tetragonal Al2PtZr2 (space group P4/mbm) | r²SCAN | ⟨V_Bader⟩(Zr) 16.1 Å3 | ⟨V_Bader⟩(Pt) 33.1 Å3 | ⟨V_Bader⟩(Al) 13.0 Å3
monoclinic BeBaSiO4 (space group Cm) | r²SCAN | ⟨V_Bader⟩(Ba) 24.7 Å3 | ⟨V_Bader⟩(Be) 1.3 Å3 | ⟨V_Bader⟩(Si) 2.8 Å3 | ⟨V_Bader⟩(O) 16.3 Å3
orthorhombic Pt3Pd4V (space group Immm) | r²SCAN | ⟨V_Bader⟩(V) 9.2 Å3 | ⟨V_Bader⟩(Pd) 14.7 Å3 | ⟨V_Bader⟩(Pt) 16.9 Å3
Pd4Pt7Sb (space group C2/m) | r²SCAN | ⟨V_Bader⟩(Pd) 14.1 Å3 | ⟨V_Bader⟩(Pt) 16.4 Å3 | ⟨V_Bader⟩(Sb) 15.0 Å3
hexagonal ZrTh2B6C3 (space group P6/mmm) | r²SCAN | ⟨V_Bader⟩(Th) 18.7 Å3 | ⟨V_Bader⟩(Zr) 13.1 Å3 | ⟨V_Bader⟩(B) 7.8 Å3 | ⟨V_Bader⟩(C) 13.2 Å3
AgSn3Te4 (space group I4/mmm) | r2SCAN+rVV10 | ⟨V_Bader⟩(Ag) 21.9 Å3 | ⟨V_Bader⟩(Sn) 24.3 Å3 | ⟨V_Bader⟩(Te) 35.2 Å3
tetragonal Rb7O2Br3 (space group I4/mmm) | r2SCAN+rVV10 | ⟨V_Bader⟩(Rb) 29.2 Å3 | ⟨V_Bader⟩(O) 19.8 Å3 | ⟨V_Bader⟩(Br) 49.6 Å3
Au2PbP2 (space group Cmcm) | r²SCAN | ⟨V_Bader⟩(Au) 23.8 Å3 | ⟨V_Bader⟩(Pb) 25.6 Å3 | ⟨V_Bader⟩(P) 16.3 Å3
C16H16N2O5Zn (space group P-1) | r2SCAN+rVV10 | ⟨V_Bader⟩(N) 13.7 Å3 | ⟨V_Bader⟩(H) 5.6 Å3 | ⟨V_Bader⟩(Zn) 10.5 Å3 | ⟨V_Bader⟩(C) 9.7 Å3 | ⟨V_Bader⟩(O) 17.6 Å3
Na2PbGeCl6 (space group R3) | r2SCAN+rVV10 | ⟨V_Bader⟩(Na) 9.2 Å3 | ⟨V_Bader⟩(Pb) 25.7 Å3 | ⟨V_Bader⟩(Ge) 18.3 Å3 | ⟨V_Bader⟩(Cl) 33.8 Å3
orthorhombic Al5Ag5Sr2 (space group Amm2) | r²SCAN | ⟨V_Bader⟩(Sr) 21.0 Å3 | ⟨V_Bader⟩(Ag) 28.2 Å3 | ⟨V_Bader⟩(Al) 14.2 Å3
monoclinic Mo3Ag2Te3O16 (space group C2) | r²SCAN | ⟨V_Bader⟩(Ag) 19.6 Å3 | ⟨V_Bader⟩(Mo) 9.1 Å3 | ⟨V_Bader⟩(Te) 17.3 Å3 | ⟨V_Bader⟩(O) 14.0 Å3